Calculated properties

We ran r2SCAN on ScBeSi (P63/mmc) (spin-orbit: if heavy) and found that its minimum over directions of the phonon-limited resistivity ρ at 300 K (r2SCAN, with SOC correction if any) is 13.08 micro-ohm cm, its resistivity along the most resistive direction divided by that along the least resistive (r²SCAN, any spin-orbit correction included) is 1.36, its electrical resistivity due to phonon scattering at 77 K in the Ziman approximation, using r2SCAN with any correction for spin-orbit interaction is 0.92 micro-ohm cm, its d ln ρ_e-ph/dT at T = 300 K (r2SCAN, SOC-corrected where applicable) is 0.432 % per K, its τ_Drude (300 K, r2SCAN, SOC-corrected where applicable) is 15.1 fs and its r2SCAN plasma energy including any spin-orbit correction is 4.75 eV.